Computed values

Compound & Case & Method & Remark & Result \\
\hline
a-In-Ga-O (cation ratio In:Ga = 1:5) & Ga atom (bonded to 4 O; 3.70 Å from the defect) at an O vacancy (charge 0; the missing O was bonded to 1 In and 2 Ga; nearest metals In at 1.5 Å, Ga at 1.8 Å, Ga at 2.5 Å, Ga at 3.4 Å and Ga at 3.7 Å) & r2SCAN & not checked against measurements; a learned potential made the glass; with the core hole its sign may differ & initial-state gallium 1s core-electron binding energy minus its mean value in the film without defects 0.29 eV; change in the atom's initial-state Ga 1s binding energy on introducing the defect 0.08 eV \\
wurtzite AlN with B on 2.08% of the cation sites & stress-free, one quasi-random Al47BN48 cell, uniform polarization reversal through the layered hexagonal structure & HSE06 on r2SCAN+rVV10 geometries & - & calculated energy gap (at the transition state) 4.51 eV \\
OH adsorbed on Al/Rh-terminated RhAl(110) & slab area 1.01 × 10⁻¹⁴ cm² per cell & r2SCAN+rVV10//rev-vdW-DF2 & not checked against measurements; lies above a mixture of thinner and denser layers in rev-vdW-DF2 & ΔE$_{f}$ per adsorbate at 5.9 nm^-2 vs. H$_{2}$O(g) and H$_{2}$(g), mean -0.77 eV; ΔE$_{f}$ per adsorbate at 7.9 nm^-2 vs. H$_{2}$O(g) and H$_{2}$(g), mean -0.82 eV \\
a single Cu adatom on Ta(110) with Ru in a quarter of its top layer & - & PBEsol & the same calculation in r2SCAN+rVV10 missed its lab check on metal adatoms; the added element's arrangement is assumed & E$_{ads}$ (vs. isolated atom, negative = bound) -3.891 eV \\